Simulation summary

- N2H4(ads) → NH2NH(ads) + H(ads) on Mo(321) at a C6H6 precoverage of 1.2 nm⁻², surface cell area 1.67 nm²: r²SCAN+rVV10//rev-vdW-DF2 (remark: the same calculation in rev-vdW-DF2 missed its lab check on clean surfaces' barriers; any barrier to entering the layer is left out) energy of the transition state relative to the gas-phase reactant -1.32 eV
- reaction Ir(MeCp)(chd)* → Ir(chd)* + (MeCp)* on Ir(211) precovered with 7.7 NH per nm², 1.82 nm² cell, chd: 1,3-cyclohexadiene: RPBE//rev-vdW-DF2 (remark: the barrier may be far too high, as the path may not begin at the reactant's lowest pose) energy of the transition state relative to the gas-phase reactant 2.49 eV